DFT results

Ca₂Ga₂O₅ in Ima2, orthorhombic, +2.4% [010] uniaxial strain, lateral dimensions fixed by r2SCAN meta-GGA -> nearest-neighbor distance averaged over all atoms 1.996 Å, shortest Ga–neighbor distance in the first coordination shell 1.835 Å, longest Ga–neighbour distance in the first coordination sphere 2.109 Å
rhombohedral BN, [1-100]–[11-20] shear strain: +1.5% by r²SCAN+rVV10 -> nearest-neighbor distance averaged over all atoms 1.438 Å, shortest B–neighbor distance in the first coordination shell 1.438 Å, longest B–neighbour distance in the first coordination sphere 1.449 Å
GeC in P3m1, trigonal, at the lattice parameters of SiC by r2SCAN meta-GGA -> nearest-neighbor distance averaged over all atoms 1.795 Å, mean distance between the Ge site and its first-shell neighbors 1.857 Å
BaHfAs₂O₈ in P-3m1, trigonal, at the lattice parameters of BaHfP₂O₈ by r2SCAN meta-GGA -> nearest-neighbor distance averaged over all atoms 1.791 Å, average distance from the As site to its 4 nearest neighbors 1.667 Å